SnZnNa2Se4 (I-42m), I-42m site ordering, fraction of unlike pairs = 100% by GGA-PBEsol → computed band gap 1.39 eV
Pd8Ta (I4/mmm) by GGA-PBEsol → volume 14.7 Å³ per atom
CoPt3Pd4 (C2/m), on the lattice of CoPt3Ni4 by HSEsol → net moment 0.59 μB per atom
Al2In3N3As2 (Cm) by GGA-PBEsol → energy of formation -0.28 eV per atom
MgSbTe2Br (C2/m), on the lattice of MgSbTe2I by GW (G0W0@r²SCAN) → computed smallest direct gap 2.076 eV
YNaSSe (R3m), under +4.5% shear between [0001] and [1-100] by HSE → mean distance to the nearest neighbour 2.789 Å, shortest distance from S to its first shell of neighbours 2.736 Å, longest distance from S to its first shell of neighbours 3.024 Å
K4Pt2Te3Se (Cm) by GGA-PBEsol (remark: doubtful) → mean electron mass 0.39 electron masses
Cd5CaSe6 (C2/m) by PET-OMat-S (machine-learned potential) → energy of formation -0.73 eV per atom
Ni5Si (Pmmn), FM by MS-PBEl (remark: doubtful: it includes the strain energy of another functional's geometry) → energy of formation -0.27 eV per atom
SnCs2Cl2At2 (I4/mmm), under an applied pressure of 0.5 GPa by mTASK (remark: doubtful: the result may have an error that comes from the set-up or the analysis) → mean electron mass 0.30 electron masses
Na2TaVS4 (P-6) by r²SCANh → median energy of the optical transitions 3.792 eV
Cs2AgSiBr5Cl (I4mm) by r²SCAN → energy of formation -1.31 eV per atom
SnAu6Pd (I4/mmm), at the lattice parameters of PdAu6Ga by r²SCAN+D3(BJ)-ATM → density of states within about 0.2 eV of the Fermi level 0.230 states/eV per atom
InAlB2N4 (I-42m) by HSE (remark: doubtful) → hole mass (harmonic mean over directions) 0.628 m_e
Mo2W2S7Te (P3m1), -0.8% uniaxial strain along [11-20] by HSE06+D3 → lattice constant a 3.177 Å, lattice constant c 25.52 Å, density 6.821 g/cm³, mean distance to the nearest neighbour 2.411 Å, shortest distance from Mo to its first shell of neighbours 2.370 Å, longest distance from Mo to its first shell of neighbours 2.673 Å
BiNiNb2 (P2_1/m), +1% biaxial strain in (010), no Poisson relaxation by GGA-PBEsol → density of states within about 0.2 eV of the Fermi level 0.854 states/eV per atom, energy relative to the unstrained cell 3.152 meV/atom, mean in-plane stress, positive in tension 2.671 GPa
Hg3Cd3SSe5 (Cm) by GW (G0W0@r²SCAN) → computed band gap 0.43 eV
Ga2Si2O7 (C2/m) by SevenNet-0 (machine-learned potential) → energy of formation -2.34 eV per atom
FeIrLaB2 (I-4m2) by r²SCAN+rVV10 → volume 14.6 Å³ per atom
C9H5N (P-1), under an applied pressure of 1.5 GPa by DSH (remark: doubtful: the k-mesh, or the interpolation on it, may be too coarse) → computed band gap 4.62 eV
GaCu3 (Fm-3m) by AM05 → volume 12.1 Å³ per atom
ordered Sc2S0.5Te2.5 (C2/m) by GGA-PBEsol → lattice constant a 17.27 Å, lattice constant b 3.899 Å, lattice constant c 7.993 Å, density 5.369 g/cm³, mean distance to the nearest neighbour 2.768 Å, β of the conventional cell 102.4 °
Zn4Pd4ScYSr2 (C2/m) by PET-OMat-S (machine-learned potential) → energy of formation -0.64 eV per atom
ordered Sc0.25Al0.75N (P-43m) by TASK → computed band gap 4.42 eV